Computed values

| Formula | Symmetry | Theory | Result |
|---|---|---|---|
| Ti4InC2Sb | P-6m2 | r²SCAN | minimum titanium–carbon bond distance d_min 2.13 Å; minimum titanium–antimony bond distance d_min 2.90 Å; minimum titanium–indium bond distance d_min 3.03 Å |
| TlLa5S8 | I-4 | r²SCAN | elastic constant C11 119 GPa; elastic constant C12 34.7 GPa; elastic constant C13 40.2 GPa; elastic constant C33 133 GPa; elastic constant C44 30.9 GPa; elastic constant C66 19.3 GPa |
| Sr4CeTh3P8 | R-3m | r²SCAN+rVV10 shifted to the HSE06 gap | ordinary refractive index at 589 nm 3.25; refractive index at 589 nm for light polarized along c 3.08 |
| Ca2Pd7InP3 | I-4m2 | r²SCAN | imaginary part of the interband dielectric function at 0.5 eV 35; imaginary part of the interband dielectric function at 0.75 eV 38; imaginary part of the interband dielectric function at 1 eV 43; imaginary part of the interband dielectric function at 1.25 eV 28; imaginary part of the interband dielectric function at 1.5 eV 20; imaginary part of the interband dielectric function at 2 eV 17 |
| CsGdSeS | P-6m2 | r²SCAN+rVV10 shifted to the HSE06 gap | n(0) 2.26; electronic contribution to the dielectric constant 5.09; index of refraction n for 589 nm light 2.39; optical birefringence (λ → ∞) 0.071; Δn at 589 nm 0.102; reciprocal dispersive power 11 |
| BaSrAuI | R3m | r²SCAN+rVV10 shifted to the HSE06 gap | calculated onset energy in excess of the band gap Eg 0.00 eV; photon energy at which the direct absorption coefficient reaches 10 μm⁻¹ 0.30 eV; optical absorption coefficient for vertical transitions at a wavelength of 589 nm 57 per μm; ideal solar cell efficiency for a 0.5 μm thick absorber with direct absorption only 2.3 % |
| CuNi2Se4 | Fd-3m | r²SCAN | free-carrier plasma energy without interband screening 2.95 eV; ħω of the lowest plasmon 19.75 eV; quasi-static Q_LSPR (−ε1/ε2) at 633 nm 0.07; solar absorptance αs (opaque) 45 %; VLT (10 nm film) 31 %; mean imaginary part of the interband dielectric function from 800 to 2500 nm 27 |
| Ca2Al3 | Fdd2 | r²SCAN | mean atoms-in-molecules (AIM) charge on Ca 1.31 e; mean atoms-in-molecules (AIM) charge on Al -0.87 e |
| SrCaCuGa | Amm2 | r²SCAN | ωp 3.83 eV; √⟨v_F²⟩ 4.72 ×10⁵ m/s; bulk resistivity × electron mean free path 17.2 ×10⁻¹⁶ Ω m²; lowest Drude plasma frequency 2.04 eV; largest intraband plasma frequency 5.53 eV; resistivity–mean free path product along the best axis 9.19 ×10⁻¹⁶ Ω m² |
| KMnIrAs2 | I-4m2 | HSE | calculated E_gap 0.0 eV |
| K6Br5Cl | C2/m | r²SCAN+rVV10 | mh at 4° to the (001) plane normal 3.7 m_e; hole effective mass perpendicular to that direction 3.4 m_e |
| Cd4TeSe2S | I-42m | HSE | calculated Eg^dir 1.56 eV; calculated band gap in the presence of spin-orbit coupling 1.42 eV; calculated lowest direct bandgap including spin-orbit interaction 1.42 eV |